Calculated properties

HSE06 on r2SCAN geometries gives a Ga atom (bonded to 5 O; 3.21 Å from the defect) at an O vacancy (charge +2; the missing O was bonded to 2 In and 1 Zn; nearest metals In at 2.2 Å, Zn at 2.3 Å, In at 2.4 Å, Ga at 3.2 Å and In at 3.5 Å) in amorphous InGaZnO4 of low density (4.75 g/cm³) (remark: such values missed their lab check; a learned potential made the glass; includes a lasting rearrangement of the glass) a C_Q(⁷¹Ga) of 11.2 MHz.

rev-vdW-DF2//r2SCAN+rVV10 predicts that the reaction [C2H3O2]* + HfCp2Me2 → Me* + [C2H3O2]Hf(C5H5)2Me (HfCp2Me2 = bis(cyclopentadienyl)dimethylhafnium) at a full inhibitor layer of acetic acid (bound by AcOH + OH* → C2H3O2* + H2O; 3.4 per nm²) on amorphous SiO2 with 4.1 OH per nm² (1.45 nm² cell) (remark: not checked against measurements; one patch of a glass that a learned potential made; the separated products may be too high; the slab has a lower form) has a net reaction energy with reactants and products at infinite separation of -0.94 eV.

harmonic transition-state theory on RPBE//rev-vdW-DF2 predicts that the reaction Mo(C6H6)2* → Mo(cyclo[CCHCHCHCHCH])(C6H6)* + H* on Mo(110) precovered with 11.4 O per nm² (1.75 nm² cell) (remark: the layer has a lower arrangement that the search missed; the barrier may be too high, as the path starts above the reactants' lowest state; the layer rearranges into a higher form than its reference, and a lower one may exist) has a log10(reaction probability per collision from the gas) at 300 °C, site blocking by the layer ignored of -14.4.

optB88-vdW//r2SCAN+rVV10 gives the reaction Ru(tmm)(CO)3 → Ru(tmm)(CO)2* + CO* (Ru(tmm)(CO)3 = tricarbonyl(trimethylenemethane)ruthenium) at a full inhibitor layer of trichloro(propyl)silane (bound by Si(nPr)Cl3 → SiC3H7Cl* + 2 Cl*; 1.3 per nm²) on pristine Ru(0001) (1.57 nm² supercell) (remark: not checked against measurements; the inhibitors move aside, over an unknown barrier) a reaction energy from the separated reactants to the adsorbed products of -3.01 eV.

HSE06 gives the point defect Ag_i in baddeleyite-type hafnium(IV) oxide (remark: a lower state may be missing; the carriers may be the host's own; less sure for a partly filled d or f shell; the host's gap may be too narrow; this method missed its lab check) a charge-state transition level (3+/2+) referenced to the VBM of 0.99 eV, a charge-state transition level (3+/2+) under the CBM of 4.70 eV, a charge-state transition level (2+/1+) referenced to the VBM of 1.54 eV, a charge-state transition level (2+/1+) under the CBM of 4.14 eV, a charge-state transition level (1+/1−) referenced to the VBM of 4.79 eV and a charge-state transition level (1+/1−) under the CBM of 0.89 eV.

HSE06-D3(BJ)//r2SCAN+rVV10 gives the reaction Si2Cl6(g) → Si2Cl5* + Cl* (dissociative adsorption) at two bonded surface atoms (bare Si and bare Si) on otherwise hydrogen-covered (110) surface of silicon (1.25 nm² supercell) (remark: r2SCAN+rVV10 missed its lab check on barriers) an activation energy Ea measured from the adsorbed state of 0.27 eV, an ETS relative to the separated reactants of -0.33 eV, a reverse activation energy of 2.16 eV and an overall ΔE‡ (greatest rise from any state to any that follows it) of 0.27 eV.

ωB97M-V//r2SCAN+rVV10 predicts that dicarbonyl(methylcyclopentadienyl)(nitrosyl)molybdenum adsorbed on a full inhibitor layer of bis(dimethylamino)dimethylsilane (bound by SiMe2(NMe2)2 + H* → SiC4H12N* + C2H7N; 1.8 per nm²), less one molecule per cell, on amorphous Al2O3 with 7.2 OH per nm² (1.11 nm² cell) (remark: not checked against measurements; one patch of a glass that a learned potential made; the slab has a lower form) has an energy change on adsorption of the intact molecule (negative if bound) of -1.25 eV.